Computed values

At the phonons alone in PBEsol, at 300 K level, hexagonal Al₃Cu₂La [P6/mmm, hexagonal] shows an electron MFP at 300 K of 10.4 nm.

At the phonons alone in PBEsol, at 300 K level, NbZn2Ga [P4/mmm] shows an electron MFP at 300 K of 25.2 nm.

According to phonons alone in PBEsol, at 300 K, hexagonal ZrPbS₂ [P6₃/mmc, hexagonal] has an electron MFP at 300 K of 4.2 nm.

According to phonons alone in PBEsol, at 300 K, hexagonal Ni₂CaSi [P6₃/mmc, hexagonal] has an electron MFP at 300 K of 9.4 nm.

According to phonons alone in PBEsol, at 300 K, KC3 [P-3m1] has an electron MFP at 300 K of 16.8 nm.

According to phonons alone in PBEsol, at 300 K, tetragonal BePd₃ [P4/mmm, tetragonal] has an electron MFP at 300 K of 22.5 nm.

According to phonons alone in PBEsol, at 300 K, hexagonal Rh₃Tc [P6₃/mmc, hexagonal] has an electron MFP at 300 K of 6.0 nm.

According to phonons alone in PBEsol, at 300 K, orthorhombic AlMoSi [Fdd2, orthorhombic] has an electron MFP at 300 K of 5.3 nm.

At the phonons alone in PBEsol, at 300 K level, tetragonal ZnAuRb [P4/nmm, tetragonal] shows an electron MFP at 300 K of 9.8 nm.

According to phonons alone in PBEsol, at 300 K, B2 RhSc has an electron MFP at 300 K of 47.7 nm.

At the phonons alone in PBEsol, at 300 K level, monoclinic AlLa₂SiH₃ [Pm, monoclinic] shows an electron MFP at 300 K of 17.7 nm.

At the phonons alone in PBEsol, at 300 K level, hexagonal ordered TiSb₀.₅P₀.₅ [P6₃/mmc, hexagonal] shows an electron MFP at 300 K of 13.3 nm.

According to phonons alone in PBEsol, at 300 K, rhombohedral YLuSb₂ [R3̄m, rhombohedral] has an electron MFP at 300 K of 29.1 nm.

At the phonons alone in r²SCAN, at 300 K level, cubic V₂Nb [Fd3̄m, cubic] shows an electron MFP at 300 K of 1.6 nm.

At the phonons alone in PBEsol, at 300 K level, YScAs2 [P4/mmm] shows an electron MFP at 300 K of 23.7 nm.

At the phonons alone in PBEsol, at 300 K level, orthorhombic Pt₂Li₂H₃ [Pmmm, orthorhombic] shows an electron MFP at 300 K of 25.5 nm.